Q: What does scalar-relativistic Hartree-Fock give for a neutral Mg atom interacting with a neutral Ge atom in vacuum (lowest electronic state found, head-on collision, by centre-of-mass energy) (remark: not checked against measurements)?
A: The minimum internuclear distance at a collision energy of 1 eV is 2.028 Å, the minimum internuclear distance at a collision energy of 3 eV is 1.842 Å, the minimum internuclear distance at a collision energy of 10 eV is 1.541 Å, the minimum internuclear distance at a collision energy of 30 eV is 1.203 Å, the minimum internuclear distance at a collision energy of 100 eV is 0.900 Å and the minimum internuclear distance at a collision energy of 300 eV is 0.682 Å.

Q: What does scalar-relativistic ωB97M-V give for an isolated pair of neutral Rb and Tc atoms (lowest electronic state found, head-on collision, by centre-of-mass energy) (remark: not checked against measurements)?
A: The minimum internuclear distance at a collision energy of 1000 eV is 0.650 Å and the minimum internuclear distance at a collision energy of 3000 eV is 0.4649 Å.